Simulation summary

| Formula | Symmetry | Case | Theory | Remark | Result |
|---|---|---|---|---|---|
| monoclinic TaNb3V2C6 | #12 | (100) slab, 4.6 Å thick film | PBEsol | - | work function 4.27 eV |
| orthorhombic BaAg2SnSe4 | #23 | (010) slab, 7.4 Å thick film | PBEsol | - | computed smallest direct gap 1.319 eV |
| tetragonal PZT 50/50 | #107 | Br on the O site (site 2 of 3), site fraction 1/18 | SevenNet-0 (machine-learned potential) | - | substitution energy 2.76 eV |
| tetragonal niobium phosphide | #109 | (110) slab, 4.7 Å thick film | rSCAN | doubtful | work function 4.69 eV |